Computed values

Task: estimate the TM result for V4RhPt [F-43m, #216].
Answer: calculated energy band gap 0.00 eV

Q: What does HSE06 hybrid DFT give for PdSiSe [Pca21, #29] (in the unit cell of PdSiS)?
A: The calculated energy band gap is 0.72 eV.

Task: estimate the MS2 result for V3W3RhGa [R3].
Answer: calculated energy band gap 0.00 eV

Q: What does r2SCANh give for KGaBr6 [P1, #1] (-1% uniaxial deformation along [001])?
A: The calculated energy band gap is 3.18 eV.

Task: estimate the r2SCAN meta-GGA result for BaPtAs2 [Cmcm, #63].
Answer: calculated energy band gap 0.00 eV

Task: estimate the GW (G₀W₀@r2SCAN) result for Na2MnSiSe4 [P-4, #81] (under biaxial strain of +1% in the (100) plane).
Answer: calculated energy band gap 3.16 eV

Q: What does DFT (PBEsol) give for Be8HfTa3 [Fmmm]?
A: The calculated energy band gap is 0.00 eV.

Task: estimate the rVV10 result for ordered AlP0.8As0.2 [R-3m, #166].
Answer: calculated energy band gap 0.00 eV